First-principles data

aqueous cleavage of the Ge-Ge bond of Ge(GeH3)(OH)2-GeH3 (a cluster model of germanium) by HF with H3O⁺, 3 extra explicit H2O, [preassociated etchant] = 1 M, associative mechanism / LC-ωPBE-D3(BJ)/SMD//B3LYP-D4 (remark: this method missed its lab check) / Gibbs free energy of the reactant complex relative to the separated reactants at 25 °C: 2.9 kJ/mol / ΔG(separated reactants → TS1) for Ge-F formation with 2 H transfers at 25 °C: 33.8 kJ/mol / Gibbs free energy of the first intermediate (adduct) relative to the separated reactants at 25 °C: 11.8 kJ/mol / Gibbs free energy of TS2 (Ge–Ge cleavage with 2 H transfers) relative to the separated reactants at 25 °C: 163.6 kJ/mol / ΔG of the second intermediate vs. separated reactants (bond broken, new group bound to the center, 25 °C): 159.7 kJ/mol / product-complex free energy at 25 °C, referenced to the free reactants: -6.8 kJ/mol
amorphous InGaZnO4 cooled from the melt at 270 K/ps, Ga atom (bonded to 5 O; 3.86 Å from the defect) at an O vacancy (charge 0; the missing O was bonded to 2 In and 2 Zn; nearest metals Zn at 1.7 Å, In at 1.9 Å, In at 2.1 Å, Zn at 2.6 Å and Zn at 3.2 Å) / LAK on r2SCAN geometries (remark: such values missed their lab check; a learned potential made the glass) / ⁷¹Ga NMR quadrupolar coupling parameter C_Q: -8.2 MHz
HfO2 in space group Pca2₁ (No. 29), (001) thin film under +1% biaxial strain / r²SCAN (remark: not checked against measurements) / mean static relative permittivity at constant strain: 22.8 / clamped out-of-plane dielectric constant of the film (static): 22.9 / tr(ε∞)/3: 4.70 / εaa(0) at fixed strain, a being the long axis: 19.8 / static dielectric constant along b at fixed strain: 25.5 / εcc(0) at fixed strain, c being the polar axis: 22.9
aqueous Si-Ge scission with F⁻ as the etching species (SiH(GeH3)(SiH3)-GeH3 cluster for SiGe), with 3 extra explicit water molecules and 1 M etchant, via an associative route / LC-ωPBE-D3(BJ)/SMD//B3LYP-D4 (remark: this method missed its lab check; ωB97M-V's barriers for Ge and SiGe are far above those from measured etch rates) / maximum Gibbs energy rise from the reactants or any minimum to a later transition state at 25 °C: 114.9 kJ/mol / log10 of the per-bond transition state theory rate in s⁻¹ at 25 °C in 1 M etchant: -7.3
an O vacancy with added H near the interface of amorphous HfO2 on amorphous In3GaZn2O8, 1.2 Å into the amorphous In3GaZn2O8 from interface 1 / HSE (remark: one site in one model; the passivant doesn't stay bonded at the defect; this method missed its lab check) / Fermi contact coupling of 115In at the atom carrying the most spin, charge state +2: 5029.8 MHz
clean α-Al2O3(0001) slab, F atom (bonded to Al of the surface; 2.2 Å above the adsorbate-free surface's top heavy atom) of reacted WF6 (split into F4W (on Al and O) and 2 × F (on Al)), adsorbate coverage of 0.73 per nm² / r2SCAN on r2SCAN+rVV10 geometries (remark: other products may be lower) / Bader charge on F in the ground state: -0.85 e / final-state Bader charge of F, including the core-hole charge: 0.01 e / Bader electrons gained by the adsorbate upon core-hole creation (overestimates the charge transfer): 0.17
P/Mo(110) adlayer system with atomic P, surface cell area 1.12 nm² / r2SCAN+rVV10//rev-vdW-DF2 (remark: at best metastable in rev-vdW-DF2) / mean reaction energy per adsorbate for forming the adlayer from PH3(g) and H2(g), at 16.9 nm⁻²: -1.06 eV
a-Si3N4 surface bearing 4.3 NH2 groups and 4.3 NH groups per nm², reaction N-H* + HfCp(NMe2)3 → N-Hf(C5H5)(NMe2)2* + HNMe2 (HfCp(NMe2)3 = (cyclopentadienyl)tris(dimethylamido)hafnium) at a full inhibitor layer of methanesulfonic acid (bound by MeSO3H + NH2* → CH3SO3* + NH3; 3.4 per nm²), 1.16 nm² supercell / r2SCAN+rVV10 (remark: not checked against measurements; a spectator ligand has slipped on or left its metal; from a constrained structure, not a true saddle; its edge-sharing tetrahedra may be unusually reactive; one patch of a glass that a learned potential made; the slab has a lower form) / transition-state energy relative to the separated reactants: 1.73 eV / surface reaction barrier starting from the adsorbed state: 2.53 eV / ΔE‡ shift of the TS level by the inhibitor (inhibited − uninhibited, best site on each): 2.21 eV
a shorted capacitor of tetragonal (P4mm) PbTiO3 (001) between SrO-ended SrIrO3(001) electrodes, 17 cation planes thick, ending in TiO2, cubic perovskite SrIrO3 strained to fit the film, abrupt single-domain model, at the interface that the polarization points away from / r2SCAN+rVV10 (remark: not checked against measurements) / areal density of contacts between titanium in the film and strontium in the electrode: 26.6 per nm² / shortest contact distance between film Ti and electrode Sr atoms: 3.36 angstrom / avg. contact length, film Ti to electrode Sr: 3.36 angstrom / areal density of contacts between lead in the film and strontium in the electrode: 6.6 per nm² / shortest contact distance between film Pb and electrode Sr atoms: 4.01 angstrom / avg. contact length, film Pb to electrode Sr: 4.01 angstrom
Si(001)-(2×1), bare except at the reaction site, reaction BCl* → B* + Cl* (decomposition of an adsorbed fragment; the group's Cl moves to a surface Si atom that is two bonds from its site) bridging the two atoms of one dimer (Si and Si), 2.36 nm² surface cell / HSE06-D3(BJ)//r2SCAN+rVV10 (remark: not checked against measurements) / E_rxn: 0.56 eV
gaseous CF3CN, name: trifluoroacetonitrile / r2SCAN-D4//ωB97X-D3(BJ) (remark: not checked against measurements) / anion VDE: 1.34 eV
wurtzite-type ZnO with calcium substituted on 41.7% of the cation sites, single-domain, fully relaxed Zn28Ca20O48 supercell, one special quasi-random structure / LDA (remark: not checked against measurements) / stiffness coefficient C11: 164 GPa / stiffness coefficient C12: 117 GPa / stiffness coefficient C13: 102 GPa / stiffness coefficient C33: 95 GPa / stiffness coefficient C44: 38 GPa
rutile TiO2, (101) film strained 50% of the way to the lattice of SnO2, space group P1, the ideal rutile cell's axes / LDA (remark: not checked against measurements; its symmetry isn't settled) / lattice constant a: 4.627 angstrom / b lattice parameter: 4.638 angstrom / c: 2.906 angstrom / cell volume per formula unit: 31.16 Å^3 / greatest deviation of any interaxial angle from 90°: 2.1 deg
amorphous In-Nb-O (In:Nb = 5:1) / r²SCAN (remark: a learned potential made the glass; not checked against measurements) / percentage of Nb atoms with coordination number 5: 28 % / percentage of Nb atoms with coordination number 6: 67 % / percentage of Nb atoms with coordination number 7: 5 %
4H-SiC(0001) with 1 ML of OH atop Si, after OH-to-F exchange at 3.1 sites per nm², 0.98 nm² surface cell / HSE06//r2SCAN+rVV10 (remark: on the hexagonally stacked one of this polytype's two terraces; r2SCAN+rVV10 missed its lab check on level shifts; the starting surface has a lower form) / E_vac(modified) − E_vac(unmodified), each relative to the potential deep in the slab: 0.51 eV
H at the coincidence interface of Ru(0001) with O-terminated α-quartz SiO2(0001), most stable interstitial site, one solute atom per 0.82 nm², matched at 13:4 surface cells, rotated by 13.9°, SiO2 strained by -0.9% and -0.9% / r²SCAN (remark: not checked against measurements; an idealized interface, with no sites tried inside the SiO2) / energy of the segregated solute minus that of the solute on an interstitial site in bulk Ru: -0.67 eV
gas-phase dissociative electron attachment e⁻ + GaCl3(OMe2) → GaCl2(OMe2) + Cl⁻ / PBE0-D3(BJ)//ωB97X-D3(BJ) (remark: not checked against measurements) / thermochemical threshold Eth(0 K): 0.84 eV
α-cristobalite SiO2(101) with 4.9 single silanols per nm², C atom (in CH5AlN; bonded to 3 H and Al) of the adsorbed product of the step O-AlMe2* + NH3 → O-AlMe(NH2)* + CH4 (earlier: AlMe3 monomer binds at O-H and loses Me as CH4), coverage 0.61 per nm² / HSE06 ΔSCF on r2SCAN+rVV10 geometries (remark: its lab check passed, but had no case like this; the product may have lower forms) / C 1s binding energy (referenced to the vacuum level of the adsorbate-free surface, calibrated to one measured line): 289.09 eV
gaseous NCl2Br, name: bromodichloroamine / ωB97M-V//ωB97X-D3(BJ) / vertical ionisation energy (VIE): 10.10 eV
surface step N2H4* + F* → NH2NH* + HF* on an Ir(111) slab carrying 7.8 preadsorbed F atoms per nm², surface cell area 1.03 nm² / r2SCAN+rVV10//rev-vdW-DF2 (remark: the same calculation in rev-vdW-DF2 missed its lab check on clean surfaces' barriers) / transition-state destabilization relative to the clean surface, both energies referenced to the gas (positive = less stable): -1.61 eV
2H-WS2 (P63/mmc) substitutionally doped with niobium to 7.7×10²⁰ cm⁻³ (4.17% of the tungsten sites), bulk layered compound, periodic impurities in the neutral charge state, lattice vectors from r2SCAN+rVV10 before doping, SOC off / TASK on r2SCAN+rVV10 geometries (remark: not checked against measurements) / VBM position above EF: 0.414 eV / E_CBM − EF: 1.728 eV
gas-phase dissociative electron attachment e⁻ + CuCp(C2Me2) → Cu(C2Me2)⁻ (as loosely held pieces) + Cp, C2Me2: 2-butyne / B2GP-PLYP-D3(BJ)//ωB97X-D3(BJ) (remark: not checked against measurements) / thermochemical threshold Eth(0 K): 2.97 eV
bare (010) surface of NiSi (space group Pnma, b < a and b < c), C atom (in C2H5; bonded to 3 H and C) of reacted ZnEt2 (split into C2H5Zn (on Ni and Si) and C2H5 (on Si)), adsorbate coverage of 0.44 per nm² / RPBE ΔSCF on r2SCAN+rVV10 geometries (remark: its lab check passed, but had no case like this; the thin slab distorts; the surface is metastable, as it has a lower form; other products may be lower) / carbon 1s electron binding energy below the Fermi level after calibration against a single experimental peak: 284.32 eV
reaction TiCl3(NCO)(g) + e⁻ → TiCl3⁺(g) + NCO(g) + 2e⁻ / r2SCAN-D4//ωB97X-D3(BJ) (remark: not checked against measurements) / thermochemical threshold Eth(0 K): 12.89 eV
c-indium(III) oxide, magnesium-for-indium substitution adjacent to an indium-site vacancy, charge 0, spin 1, on the In site with 6 O at a mean 2.18 Å and the In site with 6 O at a mean 2.19 Å, about C1 symmetry, nucleus: In with 5 O at 2.09 to 2.16 Å, 2.97 Å from the atom with the most spin / r2SCAN on HSE06 geometries (remark: the isotropic part lacks core polarization) / ¹¹⁵In isotropic hyperfine constant: -9.92 MHz / anisotropic ¹¹⁵In hyperfine interaction constant b (A∥ = a + 2b): 0.74 MHz
bare monoclinic ZrO2(-111), O atom (in ClMoO2; bonded to Mo, and to Zr of the surface; one of 2 alike) of the adsorbed product of the step MoO2Cl2 → MoO2Cl* + Cl*, coverage 0.75 per nm² / PBEsol ΔSCF on r2SCAN+rVV10 geometries (remark: its lab check passed, but had no case like this; the product may have lower forms) / O 1s binding energy (referenced to the vacuum level of the adsorbate-free surface, calibrated to one measured line): 536.34 eV / O 1s core-level shift with respect to the substrate line: 1.00 eV
copper dialuminide (CuAl2) (#140), freestanding 0.57-nm-thick (110)-oriented thin film, 5-layer slab, Al-terminated on both sides, outermost Al–Al interlayer spacing 1.35 Å before relaxation, ordered N adlayer on the top surface at 4.9 atoms/nm², transport along [1-1-1] at 300 K / PBEsol on rescaled r2SCAN geometries (remark: not checked against measurements) / ballistic-limit G/W: 5.70 G₀/nm / Sharvin conductance per unit area: 0.780 ×10¹⁵ S/m² / per-area ballistic conductance ratio (G/A)/(G/A)_bulk: 0.793 / (σ/τ)/(σ/τ)_bulk at equal constant τ: 0.468 / ballistic conductance relative to the clean film along the same crystal direction: 0.698
amorphous Ga-Zn-O with Ga:Zn = 5:1, O atom (bonded to 3 Ga; 3.70 Å from the defect) at interstitial H (charge +1; as a hydroxyl; nearest metals Ga at 2.5 Å, Ga at 2.5 Å, Zn at 2.5 Å, Zn at 2.5 Å and Ga at 2.6 Å) / r²SCAN (remark: such values missed their lab check; a learned potential made the glass; includes a lasting rearrangement of the glass) / ¹⁷O C_Q: 5.25 MHz / asymmetry parameter of the nuclear quadrupole interaction: 0.11
Al solute at the Σ13 (31-40)/[0001] symmetrical tilt grain boundary of hcp Ru, most stable site, solute coverage of 1 atom per 0.83 nm² / r²SCAN / minimum Al-Ru distance from the solute: 2.41 angstrom / Bader charge on the Al solute atom: 2.06 e / atomic volume of the Al solute (Voronoi): 13.8 Å^3
Y-Rh compound YRh3 (#194), r2SCAN-relaxed structure / r2SCAN+SOC / a-axis ρ₀λ figure of merit in the constant-mean-free-path approximation: 12.0 ×10⁻¹⁶ Ω m² / ρ₀λ product along c (constant mean free path approximation): 17.6 ×10⁻¹⁶ Ω m² / resistivity times electron mean free path (same λ for all states, from the directional mean of the conductivity): 13.5 ×10⁻¹⁶ Ω m²
h-BN-like GaN with 33.3% Y substitution on the cation sublattice, layers constrained to be planar, pinned to the wurtzite polymorph's (0001) surface mesh, biaxial in-plane strain of +1%, cation disorder from a single Ga32Y16N48 SQS / LDA (remark: not checked against measurements) / a: 3.401 angstrom / lattice parameter c: 4.968 angstrom
B1 magnesium oxide, indium-for-magnesium substitution / r²SCAN / indium Bader net charge at a total defect charge of +1: 1.89 e